First-principles data

With GGA-PBEsol, we obtain for Ba2 O6 Sb1 V1 in Fm-3m a ΔHf of -2.39 eV per atom.
With PET-MAD-S 1.6 (machine-learned potential), we obtain for a nanosheet of Hf2 S2 Se4 Zr1 in Cm (number of layers: 1) (remark: doubtful: it includes the strain energy of another functional's geometry) a ΔHf of -1.62 eV per atom.
Calculations on the zirconium titanium chromium nitride Zr2Ti2CrN5 in Immm with SevenNet-0 (machine-learned potential) yield a ΔHf of -1.43 eV per atom.
With GGA-PBE, we obtain for a nanosheet of Hf1 Se2 Ta1 Te2 in Pm (number of layers: 1) (remark: doubtful: it includes the strain energy of another functional's geometry) a ΔHf of -0.79 eV per atom.